First-principles data

Formula & Space group & Case & Theory & Result \\
\hline
HfReS$_2$Se$_2$ & P$\bar{3}$m1 & - & r2SCAN+SOC & average DOS within approximately ±0.2 eV of the Fermi level 0.491 states/eV per atom; largest single-site spin moment (m$_{max}$) 1.468 μB; magnitude of the largest atomic orbital magnetic moment 0.107 μB \\
Ag$_2$CuAl$_3$ & P4/mmm & - & WC & average DOS within approximately ±0.2 eV of the Fermi level 0.357 states/eV per atom \\
HfNbGaC & Pm & - & MVS & average DOS within approximately ±0.2 eV of the Fermi level 0.376 states/eV per atom \\
rhombohedral barium bismuth oxide & - & strained +2.4% in shear between [0001] and [11$\bar{2}$0] & PBEsol & average DOS within approximately ±0.2 eV of the Fermi level 0.047 states/eV per atom; shear stress component 0.659 GPa \\
La4Ge2SSe & Cmmm & at 0.5 GPa & r2SCAN & average DOS within approximately ±0.2 eV of the Fermi level 0.242 states/eV per atom \\
V$_3$Co & Pm$\bar{3}$n & - & optB88-vdW & average DOS within approximately ±0.2 eV of the Fermi level 0.826 states/eV per atom \\
MnNiSn & P63/mmc & - & HISS & average DOS within approximately ±0.2 eV of the Fermi level 0.223 states/eV per atom; spin polarisation near the Fermi level -8.54 %; largest single-site spin moment (m$_{max}$) 4.245 μB \\
ScAuGa & P$\bar{6}$m2 & - & LDA & average DOS within approximately ±0.2 eV of the Fermi level 0.656 states/eV per atom; mean magnitude of the group velocity on the Fermi surface 4.502 10⁵ m/s \\
Ta$_2$Cu & Fmmm & in the Ta$_2$Au lattice & vdW-DF-cx & average DOS within approximately ±0.2 eV of the Fermi level 0.729 states/eV per atom; mean magnitude of the group velocity on the Fermi surface 4.741 10⁵ m/s \\
La$_4$Au$_3$Cu & Pmm2 & in the La$_4$Ir$_3$Cu lattice & PBEsol & average DOS within approximately ±0.2 eV of the Fermi level 0.864 states/eV per atom \\
NiAg$_2$CuO$_4$ & P2/m & - & r2SCAN & average DOS within approximately ±0.2 eV of the Fermi level 0.283 states/eV per atom; spin polarisation near the Fermi level 6.82 %; largest single-site spin moment (m$_{max}$) 0.864 μB \\
Pb$_5$Ge$_4$Sn & Imm2 & - & r2SCAN & average DOS within approximately ±0.2 eV of the Fermi level 0.183 states/eV per atom \\